First-principles data

Sc at one N site 2.1 Å deep in the TiN(100) slab, Sc relaxes off the site | rev-vdW-DF2 (remark: run without spin, though it may be magnetic; metastable, as a structure with a displaced host atom lies over 1 eV lower) | vertical offset of Sc above the highest atoms of the clean substrate -2.58 Å | Δr(Sc) relative to the lattice site 0.90 Å | d_min(Sc–Ti) 2.15 Å | d_min(Sc–N) 2.26 Å | Bader net atomic charge Q(Sc) 0.53 e | largest atomic displacement in the host lattice 0.47 Å
Sc in place of one W atom 4.4 Å below the W(110) surface | rev-vdW-DF2 | vertical offset of Sc above the highest atoms of the clean substrate -4.41 Å | Δr(Sc) relative to the lattice site 0.01 Å | d_min(Sc–W) 2.78 Å | Bader net atomic charge Q(Sc) 1.22 e | largest atomic displacement in the host lattice 0.04 Å
Sc in place of one Si atom 2.1 Å below the Sc-terminated ScSi(010) surface, axes c < a < b, Sc relaxes off the site | rev-vdW-DF2 (remark: a host atom moved far off its site) | vertical offset of Sc above the highest atoms of the clean substrate -1.45 Å | Δr(Sc) relative to the lattice site 0.89 Å | d_min(Sc–Si) 2.67 Å | Sc-to-nearest-Sc distance 2.82 Å | Bader net atomic charge Q(Sc) 0.45 e | largest atomic displacement in the host lattice 1.48 Å
Sc in place of one Pd atom 3.9 Å below the Pd(100) surface | rev-vdW-DF2 | vertical offset of Sc above the highest atoms of the clean substrate -3.85 Å | Δr(Sc) relative to the lattice site 0.03 Å | d_min(Sc–Pd) 2.75 Å | Bader net atomic charge Q(Sc) 1.53 e | largest atomic displacement in the host lattice 0.07 Å